Simulation summary

Formula, Symmetry, Method, Result
Sc4ZrAu5, Pmmm, DFT-r2SCAN, Zr local moment 0.49 μ_B
MnPd14W, "P4/mmm, tetragonal", DFT-r2SCAN, W local moment -0.15 μ_B; Mn local moment 4.15 μ_B
As2CaMnPd, "I-4m2, tetragonal", DFT-r2SCAN, Mn local moment 3.86 μ_B; Pd local moment 0.05 μ_B; As local moment -0.07 μ_B
Rb2CuCl4, Cmce, r2SCAN+rVV10, Cu local moment 0.59 μ_B